Simulation summary

[DFT-PBE] ordered TiGe0.5Si1.5 (100) (C2), 6.4 Å thick: surface formation energy = 1.7 J/m²
[DFT (LDA)] Li5AgCl6 (C2/m), neutral Li-site vacancy (site 1 of 3), 24-atom simulation cell: average displacement of first-nearest-neighbor atoms away from the defect site = 0.076 Å, largest atomic shift in the host crystal = 0.164 Å